{"formula": "Si", "case": "Fᵢ–Au_Si center, charge -1, spin 1/2, about Cs symmetry, nucleus: Si with 3 Si at 2.32 to 2.36 Å and 1 Au at 2.43 Å, with the most spin", "xc": "DD-PBE0 on HSE06 geometries", "remark": "sensitive to the k-mesh; the isotropic part lacks core polarization", "isotropic ²⁹Si hyperfine coupling a [MHz]": -164, "axial ²⁹Si hyperfine coupling b (A∥ = a + 2b) [MHz]": -28.7}
{"formula": "bare Ru(0001)", "case": "reaction Mo(MeCp)(CO)2(NO) → Mo(MeCp)(CO)2* + NO* (Mo(MeCp)(CO)2(NO) = dicarbonyl(methylcyclopentadienyl)(nitrosyl)molybdenum), 1.01 nm² cell", "xc": "r2SCAN+rVV10", "remark": "this method missed its lab check on barriers", "activation barrier (from the adsorbed state) [eV]": 0.69, "transition-state energy (relative to the separated reactants) [eV]": -4.31}
{"formula": "the reaction NH3* + Cl* → NH2* + HCl* on Si-terminated NiSi2(111)", "xc": "optB88-vdW//rev-vdW-DF2", "remark": "not checked against measurements", "reaction energy (each species adsorbed separately) [eV]": 1.07}
{"formula": "gaseous WPhCl5⁻", "case": "doublet, anion of: pentachloro(phenyl)tungsten", "xc": "ωB97X-D3(BJ)", "Hirshfeld charge on the W atom [e]": 0.48, "Hirshfeld charge on the phenyl ligand [e]": -0.40, "least positive Hirshfeld charge on one Cl atom [e]": -0.31, "most positive Hirshfeld charge on one Cl atom [e]": -0.15, "Hirshfeld spin population on the W atom": 0.78, "Hirshfeld spin population on the phenyl ligand": 0.04}